We ran HSE06 hybrid DFT on the V_C–O_C pair in C (space group #227) (charge 0, spin 1, about C3v symmetry, nucleus: C with 4 C at 1.54 to 1.55 Å, 2.45 Å from the atom with the most spin, mean of 6 alike) and found that its smallest-magnitude principal component of the carbon-13 HFC tensor is 12.2 MHz, its intermediate-magnitude principal value of the ¹³C hyperfine tensor is 12.2 MHz, its A(¹³C) principal value (largest in magnitude) is 18.0 MHz and its core-polarization contribution to the ¹³C isotropic hyperfine coupling constant is -1.75 MHz.
When the reaction SiH3(NiPr2) → SiH2(NiPr2)* + H* (SiH3(NiPr2) = (diisopropylamino)silane) at a full inhibitor layer of butanethiol (bound by BuSH → C4H9S* + ½ H2; 6.1 per nm²), less one molecule per cell, on clean (111) facet of Cu (1.48 nm² cell) is calculated with r2SCAN+rVV10, the partial charge of the reacting Si atom at the transition state from Bader analysis is 2.10 e and the partial charge of the reacting H atom at the transition state from Bader analysis is -0.33 e.